Computed values

Task: estimate the RPBE result for cubic Hf$_3$As$_3$Te(1 0 0) (No. 217).
Answer: ΔE$_{ads}$(CO) at the RPBE level -0.70 eV

Task: estimate the RPBE result for the (011) surface of Mg6Cr2RhV9O24 (C2/m).
Answer: ΔE$_{ads}$(CO) at the RPBE level -2.43 eV

Q: What does RPBE give for the (111) surface of RhAlSb (F-43m)?
A: The ΔE$_{ads}$(CO) at the RPBE level is -1.56 eV.

Task: estimate the RPBE result for rhombohedral NiGaGe(01-12) (No. 166).
Answer: ΔE$_{ads}$(CO) at the RPBE level -0.75 eV

Q: What does RPBE give for tetragonal CsTi$_2$As$_2$O(1 0 0) (No. 140) (slab: large)?
A: The ΔE$_{ads}$(CO) at the RPBE level is -1.13 eV.

Q: What does RPBE give for cubic ordered RuGa$_{0.5}$Al$_{0.5}$(1 1 0) (No. 225)?
A: The ΔE$_{ads}$(CO) at the RPBE level is -1.91 eV.

Q: What does RPBE give for monoclinic AgBi$_2$Te$_4$(1 0 0) (No. 12)?
A: The ΔE$_{ads}$(CO) at the RPBE level is -0.01 eV, the ΔE$_{ads}$(COOH) at the RPBE level is -0.07 eV and the DFT-RPBE adsorption energy of CO relative to that of COOH is 0.06 eV.

Q: What does RPBE give for rhombohedral Pt$_2$Bi$_3$Br$_2$(0001) (No. 166)?
A: The ΔE$_{ads}$(CO) at the RPBE level is -0.01 eV.

Task: estimate the RPBE result for trigonal PbLu$_4$Bi$_7$Te$_{18}$(0001) (No. 164).
Answer: ΔE$_{ads}$(CO) at the RPBE level -0.01 eV

Q: What does RPBE give for tetragonal LaYPd$_2$As$_2$O$_2$ (No. 99) (slab: large)?
A: The ΔE$_{ads}$(CO) at the RPBE level is -0.49 eV.

Q: What does RPBE give for the (211) surface of FeCr2O4 (I41/amd)?
A: The ΔE$_{ads}$(CO) at the RPBE level is -1.37 eV.

Q: What does RPBE give for tetragonal Ta$_9$Au$_2$(0 0 1) (No. 129) (slab: large)?
A: The ΔE$_{ads}$(CO) at the RPBE level is -0.34 eV.

Task: estimate the RPBE result for tetragonal Cu$_4$WO$_5$(1 0 0) (No. 82) (remark: relaxed again into space group I-4m2, with a volume 30% larger than its try's).
Answer: ΔE$_{ads}$(CO) at the RPBE level -1.29 eV

Task: estimate the RPBE result for monoclinic TlTi$_6$O$_4$N$_4$(0 0 1) (No. 11).
Answer: ΔE$_{ads}$(CO) at the RPBE level -0.04 eV

Task: estimate the RPBE result for orthorhombic OsIrAl$_3$(0 0 1) (No. 63).
Answer: ΔE$_{ads}$(CO) at the RPBE level -2.29 eV

Q: What does RPBE give for the (111) surface of NiSiP (F-43m)?
A: The ΔE$_{ads}$(CO) at the RPBE level is -0.13 eV.

Task: estimate the RPBE result for orthorhombic Rh$_3$In$_6$Te (No. 42).
Answer: ΔE$_{ads}$(CO) at the RPBE level -1.37 eV

Q: What does RPBE give for tetragonal HfIr$_5$Ga$_2$(1 1 4) (No. 139)?
A: The ΔE$_{ads}$(CO) at the RPBE level is -2.11 eV.

Task: estimate the RPBE result for monoclinic LiSc$_2$Te$_4$(0 0 1) (No. 12).
Answer: ΔE$_{ads}$(CO) at the RPBE level -0.28 eV

Q: What does RPBE give for orthorhombic MgCuGa$_2$ (No. 63) (slab: large) (remark: −0.61 eV on another face)?
A: The ΔE$_{ads}$(CO) at the RPBE level is -0.37 eV.

Task: estimate the RPBE result for rhombohedral Ta$_2$InC(0001) (No. 166).
Answer: ΔE$_{ads}$(CO) at the RPBE level -0.01 eV

Task: estimate the RPBE result for tetragonal Ru$_4$Pt$_2$Ga$_7$(0 0 1) (No. 139).
Answer: ΔE$_{ads}$(CO) at the RPBE level -0.56 eV

Task: estimate the RPBE result for MgNi8Zn11Ge4 (Imm2) (remark: relaxed again to a volume 9% larger than its try's).
Answer: ΔE$_{ads}$(CO) at the RPBE level -1.28 eV

Q: What does RPBE give for rhombohedral InSb$_2$Te$_4$(0001) (No. 166)?
A: The ΔE$_{ads}$(CO) at the RPBE level is -0.01 eV.